Computed values

Within vdW-DF2, TaCl₅ on an otherwise clean Pd(111) surface (molecular adsorbate, areal density 0.95 nm⁻²) (remark: the same calculation in r2SCAN+rVV10 missed its lab check) is found to have an E_ads (negative for stable adsorption) of -1.16 eV.